First-principles data

Task: estimate the r²SCAN result for ZnGa2SiN4 (Cmc2_1, #36).
Answer: formation energy -0.78 eV/atom

Q: What does r²SCAN give for Ti2Si5 (P-4m2)?
A: The formation energy is -0.29 eV/atom.

Q: What does r²SCAN give for CaCu4Sn (F-43m, #216)?
A: The formation energy is -0.21 eV/atom.

Task: estimate the HSE result for La2CuAlO6 (R32, #155).
Answer: formation energy -2.71 eV/atom

Q: What does r²SCAN give for CrAgAl2 (P4/nmm, #129)?
A: The formation energy is -0.09 eV/atom.

Task: estimate the r2SCAN+rVV10 result for IrWSe5 (P2_1/m, #11).
Answer: formation energy -0.29 eV/atom

Q: What does r²SCAN give for ZnHfN (P4/nmm)?
A: The formation energy is -1.22 eV/atom.

Q: What does r²SCAN give for Co2Hf2NbN5 (P1, #1)?
A: The formation energy is -1.09 eV/atom.